First-principles data

r²SCAN gives Cr2Rh9Cu (space group P4/mmm, #123) (remark: metallic, and in good metals electrons carry most of the heat) a Pugh ratio (K/G) of 1.81, a P-wave velocity VP of 6.08 km s⁻¹, a transverse acoustic velocity of 3.43 km s⁻¹, an average speed of sound of 3.82 km s⁻¹, a Debye temperature of 478 K and a κL,min of 1.3 W m⁻¹ K⁻¹.
r²SCAN gives Zr3NiPt2Al3 (space group P-62m) (remark: metallic, and in good metals electrons carry most of the heat) a Pugh ratio (K/G) of 2.03, a P-wave velocity VP of 5.55 km s⁻¹, a transverse acoustic velocity of 3.03 km s⁻¹, an average speed of sound of 3.38 km s⁻¹, a Debye temperature of 390 K and a κL,min of 0.97 W m⁻¹ K⁻¹.
r²SCAN predicts that Ca2NiCuGa (space group Imm2, #44) (remark: metallic, and in good metals electrons carry most of the heat) has a Pugh ratio (K/G) of 2.02, a P-wave velocity VP of 4.60 km s⁻¹, a transverse acoustic velocity of 2.51 km s⁻¹, an average speed of sound of 2.80 km s⁻¹, a Debye temperature of 308 K and a κL,min of 0.73 W m⁻¹ K⁻¹.
r²SCAN predicts that Sc2PdAl3 (space group R-3m, #166) (remark: metallic, and in good metals electrons carry most of the heat) has a Pugh ratio (K/G) of 1.54, a P-wave velocity VP of 6.83 km s⁻¹, a transverse acoustic velocity of 4.02 km s⁻¹, an average speed of sound of 4.46 km s⁻¹, a Debye temperature of 512 K and a κL,min of 1.2 W m⁻¹ K⁻¹.
r²SCAN predicts that Zr3Ni4Bi4 (space group I-42m, #121) has a Pugh ratio (K/G) of 1.79, a P-wave velocity VP of 4.38 km s⁻¹, a transverse acoustic velocity of 2.48 km s⁻¹, an average speed of sound of 2.75 km s⁻¹, a Debye temperature of 295 K and a κL,min of 0.67 W m⁻¹ K⁻¹.
r²SCAN gives Zr4NbTe4 (space group I4/m, #87) (remark: metallic, and in good metals electrons carry most of the heat) a Pugh ratio (K/G) of 2.76, a P-wave velocity VP of 3.77 km s⁻¹, a transverse acoustic velocity of 1.86 km s⁻¹, an average speed of sound of 2.09 km s⁻¹, a Debye temperature of 213 K and a κL,min of 0.49 W m⁻¹ K⁻¹.
r²SCAN predicts that LaGa2Al2 (space group P4/nmm, #129) (remark: metallic, and in good metals electrons carry most of the heat) has a Pugh ratio (K/G) of 2.34, a P-wave velocity VP of 4.65 km s⁻¹, a transverse acoustic velocity of 2.43 km s⁻¹, an average speed of sound of 2.72 km s⁻¹, a Debye temperature of 295 K and a κL,min of 0.70 W m⁻¹ K⁻¹.
r²SCAN predicts that PbSO3 (space group Pnma) has a Pugh ratio (K/G) of 2.54, a P-wave velocity VP of 3.74 km s⁻¹, a transverse acoustic velocity of 1.90 km s⁻¹, an average speed of sound of 2.13 km s⁻¹, a Debye temperature of 258 K and a κL,min of 0.70 W m⁻¹ K⁻¹.